DFT results

| crystal | system | theory | remark | result |
|---|---|---|---|---|
| decomposition of surface-bound cyclo[C(C(CH2)2)CCHC(CH3)CHCH] to adsorbed cyclo[C(C(CH)(CH2))CCHC(CH3)CHCH] and adsorbed H over Ru(10-15) | - | r²SCAN+rVV10//rev-vdW-DF2 | the same calculation in rev-vdW-DF2 missed its lab check | Ea from the adsorbed reactant 0.50 eV |
| dissociation of adsorbed CH2CHCHCH2 into adsorbed CH2CHCCH2 and H on Mo(110) | - | rev-vdW-DF2 | this method missed its lab check | Ea from the adsorbed reactant 0.35 eV; ETS relative to the gas-phase reactant -2.55 eV |
| BH* → B* + H* on F-precovered Rh(111) (13.9 F/nm²) | 1.01 nm² cell | r²SCAN+rVV10//rev-vdW-DF2 | the same calculation in rev-vdW-DF2 missed its lab check on clean surfaces' barriers; an adsorbed state may be short-lived; only an estimate, as no saddle converged; the slab's lower magnetic state isn't used | Ea from the adsorbed reactant 1.91 eV |
| dissociation of adsorbed IrF5 into adsorbed IrF4 and F on Ir(111) | - | optB88-vdW//rev-vdW-DF2 | the same calculation in rev-vdW-DF2 missed its lab check; further bonds break past the saddle | Ea from the adsorbed reactant 0.43 eV |
| (CH3)3CN_ads → CH3C(CH2)(CH3)N_ads + H_ads on silicon-terminated Mo5Si3(110) | - | RPBE//rev-vdW-DF2 | the barrier may be too low, as DFT didn't follow the whole path | Ea from the adsorbed reactant 1.77 eV |
| NiO(a) → Ni(a) + O(a) dissociation step on the Ni(111) facet | - | optB88-vdW//rev-vdW-DF2 | the same calculation in rev-vdW-DF2 missed its lab check; the saddle has no imaginary mode on a rigid slab | Ea from the adsorbed reactant 0.09 eV |
| elementary step *CH2CCHC(CH2)O → *CH2C(O)CHCCH + *H over Sc/Si-terminated ScSi(010) (lattice parameters ordered c < a < b) | - | r²SCAN+rVV10//rev-vdW-DF2 | the same calculation in rev-vdW-DF2 missed its lab check | Ea from the adsorbed reactant 1.20 eV |